Compound, Case, Method, Remark, Initial-state Ga 1s core-level shift (CLS) from the mean Ga binding energy in the defect-free film [eV], Initial-state Ga 1s core-level binding energy shift relative to the same atom in the defect-free structure [eV]
amorphous 4:2:3 indium-gallium-zinc oxide, "Ga atom (bonded to 4 O; 2.90 Å from the defect) at an O vacancy (charge +2; the missing O was bonded to 1 In, 1 Ga and 2 Zn; nearest metals Zn at 2.3 Å, Zn at 2.3 Å, Ga at 2.9 Å, Ga at 3.2 Å and In at 3.7 Å)", DFT (r2SCAN), "not checked against measurements; a learned potential made the glass; includes a lasting rearrangement of the glass; without the cell's charged background, about 0.2 eV higher per unit of positive charge; with the core hole its sign may differ", 0.38, 0.11